{"formula": "As4S2OSe3", "case": "freestanding sheet", "xc": "GGA-PBE", "mean nearest-neighbor separation [Å]": 2.317, "distance between the outermost atomic planes [Å]": 5.126, "lattice constant a [Å]": 3.586, "b-axis length [Å]": 9.733, "average S nearest-neighbor distance [Å]": 2.295, "average O nearest-neighbor distance [Å]": 1.992}
{"formula": "zincblende BiTl(110) surface", "case": "7.4-Å-thick slab", "xc": "SevenNet-l3i5 (machine-learned potential)", "surface energy [J m-2]": 0.2}